{"compound": "YScCo2Ge2", "space_group": "P-3m1", "method": "DFT-r2SCAN", "Fermi-level density of states [per eV per atom]": 0.36}